First-principles data

Q: What does DFT-HSE06 give for neutral V<sub>Se</sub> in Sn<sub>2</sub>Pb<sub>2</sub>SeTe<sub>3</sub> in No. 166 (calculated in a cell of 32 atoms)?
A: The theoretical gap between the highest occupied and lowest unoccupied levels is 0.044 eV.

Task: estimate the DFT-HSE06 result for V substituting for Si (site 2 of 4) in SiO2 in P1 (1 in 16).
Answer: theoretical gap between the highest occupied and lowest unoccupied levels 3.134 eV, net magnetic moment of the simulation cell (spin only) 1 μB and largest local magnetic moment (spin contribution) 0.789 μB

Task: estimate the optB88-vdW result for neutral V<sub>Se</sub> (site 2 of 5) in Ti<sub>2</sub>Hf<sub>3</sub>Se<sub>10</sub> in No. 164 (calculated in a cell of 45 atoms).
Answer: theoretical gap between the highest occupied and lowest unoccupied levels 0.000 eV

Task: estimate the DFT (LDA) result for Cd<sub>Mo</sub> in wolframite-type MoMgO<sub>4</sub> in No. 13 (1 out of 4).
Answer: theoretical gap between the highest occupied and lowest unoccupied levels 0.047 eV

Task: estimate the DFT-HSE06 result for Ag<sub>Ga</sub> in Ga<sub>2</sub>ZnO<sub>4</sub> in No. 141 (1 out of 8).
Answer: theoretical gap between the highest occupied and lowest unoccupied levels 1.483 eV, net magnetic moment of the simulation cell (spin only) 2 μB and largest local magnetic moment (spin contribution) 0.749 μB

Task: estimate the DFT-HSE06 result for neutral V<sub>Se</sub> (4-fold site) in Sn<sub>2</sub>Ge<sub>5</sub>Se<sub>3</sub>Te<sub>4</sub> in No. 1 (calculated in a cell of 28 atoms).
Answer: theoretical gap between the highest occupied and lowest unoccupied levels 0.000 eV

Task: estimate the GFN1-xTB (tight binding) result for Pb<sub>Sn</sub> in SnGe<sub>5</sub>Si<sub>2</sub> in No. 82 (1 out of 5).
Answer: theoretical gap between the highest occupied and lowest unoccupied levels 0.061 eV

Task: estimate the DFT-r2SCAN result for Si<sub>Ga</sub> (site 1 of 7) in Ga<sub>7</sub>P<sub>2</sub>Sb<sub>5</sub> in No. 8 (1 out of 21).
Answer: theoretical gap between the highest occupied and lowest unoccupied levels 0.000 eV

Q: What does DFT-HSE06 give for S<sub>As</sub> (site 2 of 2) in Ga<sub>5</sub>N<sub>2</sub>PAs<sub>2</sub> in No. 160 (1 out of 8)?
A: The theoretical gap between the highest occupied and lowest unoccupied levels is 0.000 eV.

Task: estimate the HSE06+D3(BJ) result for neutral Li<sub>i</sub> in TeSe<sub>2</sub> in No. 5 (calculated in a cell of 24 atoms).
Answer: theoretical gap between the highest occupied and lowest unoccupied levels 0.000 eV

Task: estimate the SOGGA11 result for β-Al<sub>9</sub>Mn<sub>3</sub>Si (remark: doubtful: the moment doesn't fit the electron count, so bands are partly filled on this k-mesh).
Answer: theoretical gap between the highest occupied and lowest unoccupied levels 0.000 eV

Task: estimate the OFR2 result for Hg<sub>2</sub>Cd<sub>3</sub>Se<sub>5</sub> in No. 160.
Answer: theoretical gap between the highest occupied and lowest unoccupied levels 0.000 eV

Q: What does DFT-HSE06 give for Au<sub>Hg</sub> in HgCd<sub>3</sub>S<sub>3</sub>Se in No. 8 (1 out of 4)?
A: The theoretical gap between the highest occupied and lowest unoccupied levels is 0.000 eV.

Task: estimate the DFT-HSE06 result for P<sub>O</sub> (next to 2 Pt and 1 Ti) in PtTiO<sub>4</sub> in No. 109 (1 out of 24).
Answer: theoretical gap between the highest occupied and lowest unoccupied levels 0.983 eV, net magnetic moment of the simulation cell (spin only) 1 μB and largest local magnetic moment (spin contribution) 0.387 μB

Q: What does DFT-HSE06 give for Ga<sub>7</sub>P<sub>3</sub>AsSb<sub>3</sub> in No. 8?
A: The theoretical gap between the highest occupied and lowest unoccupied levels is 0.077 eV.

Task: estimate the DFT-HSE06 result for Fe substituting for Co (site 2 of 2) in Co3Se4O10Cl2 in C2/m (1 in 6).
Answer: theoretical gap between the highest occupied and lowest unoccupied levels 2.963 eV, net magnetic moment of the simulation cell (spin only) 19 μB and largest local magnetic moment (spin contribution) 3.678 μB

Task: estimate the BEEF-vdW result for Cr<sub>Zn</sub> in stannite ZnCu<sub>2</sub>SiTe<sub>4</sub> (1 out of 4).
Answer: theoretical gap between the highest occupied and lowest unoccupied levels 0.000 eV

Q: What does DFT-HSE06 give for neutral V<sub>O</sub> (4-fold site) in IrLi<sub>2</sub>Na<sub>2</sub>O<sub>4</sub> in No. 12 (calculated in a cell of 27 atoms)?
A: The theoretical gap between the highest occupied and lowest unoccupied levels is 0.788 eV, the net magnetic moment of the simulation cell (spin only) is 3 μB and the largest local magnetic moment (spin contribution) is 0.633 μB.

Q: What does DFT (LDA) give for Cd<sub>Sn</sub> in stannite SnHgCu<sub>2</sub>Te<sub>4</sub> (1 out of 4)?
A: The theoretical gap between the highest occupied and lowest unoccupied levels is 0.000 eV.

Task: estimate the DFT-HSE06 result for Ge substituting for In (site 1 of 5) in In5GaPSb5 in Cm (1 in 15).
Answer: theoretical gap between the highest occupied and lowest unoccupied levels 0.000 eV

Q: What does HSE12 give for Cd<sub>In</sub> in GaInAgLa in No. 216 (doped with 25% cadmium)?
A: The theoretical gap between the highest occupied and lowest unoccupied levels is 0.000 eV and the largest local magnetic moment (spin contribution) is 0.157 μB.

Q: What does DFT-HSE06 give for a neutral Ba interstitial in BaOsTeO6 in P312 (27-atom cell)?
A: The theoretical gap between the highest occupied and lowest unoccupied levels is 0.687 eV, the net magnetic moment of the simulation cell (spin only) is 4 μB and the largest local magnetic moment (spin contribution) is 1.532 μB.

Task: estimate the PBEsol0 result for P substituting for O (site 1 of 3) in LaMoO4F in C2/m (1 in 16).
Answer: theoretical gap between the highest occupied and lowest unoccupied levels 2.267 eV, net magnetic moment of the simulation cell (spin only) 1 μB and largest local magnetic moment (spin contribution) 0.368 μB

Q: What does PBEsol+D3 give for neutral V<sub>Sb</sub> in Ag<sub>2</sub>SrBaSb<sub>2</sub> in No. 164 (calculated in a cell of 24 atoms)?
A: The theoretical gap between the highest occupied and lowest unoccupied levels is 0.000 eV.

Q: What does PBEsol+SOC give for rock-salt PbSe in No. 225?
A: The theoretical gap between the highest occupied and lowest unoccupied levels is 0.050 eV.

Task: estimate the LDA+SOC result for wurtzite InAs in No. 186.
Answer: theoretical gap between the highest occupied and lowest unoccupied levels 0.000 eV

Q: What does vdW-DF3-opt2 give for Si3Ge2Sn in P1?
A: The theoretical gap between the highest occupied and lowest unoccupied levels is 0.000 eV.

Task: estimate the N12 result for Pb<sub>Ti</sub> (6-fold site) in 413 MAX phase AlTi<sub>4</sub>N<sub>3</sub> (doped with 4.17% lead).
Answer: theoretical gap between the highest occupied and lowest unoccupied levels 0.000 eV

Q: What does DFT-PBEsol give for Co<sub>Ni</sub> in NiRb<sub>2</sub>As<sub>2</sub> in No. 15 (1 out of 6)?
A: The theoretical gap between the highest occupied and lowest unoccupied levels is 0.087 eV.

Task: estimate the DFT-HSE06 result for Al<sub>Pt</sub> in PtBa in No. 194 (doped with 12.5% aluminum).
Answer: theoretical gap between the highest occupied and lowest unoccupied levels 0.000 eV

Task: estimate the AM05 result for Si2GeSn in P2/m.
Answer: theoretical gap between the highest occupied and lowest unoccupied levels 0.000 eV

Task: estimate the GW (G0W0@HSE06) result for Pb substituting for Mo in scheelite-type BaMoO4 in I41/a (1 in 4).
Answer: theoretical gap between the highest occupied and lowest unoccupied levels 3.671 eV